{"formula": "wurtzite CdSe", "sg": "P63mc", "case": "Rh_Cd", "xc": "DD-RSH-CAM", "distance between Rh and its nearest neighbor Se in the +1 charge state [Å]": 2.44, "off-center displacement of Rh (charge state +1) [Å]": 0.02, "distance between Rh and its nearest neighbor Se in the 0 charge state [Å]": 2.54, "off-center displacement of Rh (charge state 0) [Å]": 0.02}